DFT results

Pb3SnO6 in R-3, (11-20) surface, 8.9 Å film; r²SCAN (remark: doubtful: the cells may differ in a second way, such as a distortion that only some of them made, so their differences needn't come from the stated change); theoretical energy band gap: 1.29 eV
Ta2MoO6 in C2/m, monoclinic; HSE06; theoretical energy band gap: 0.00 eV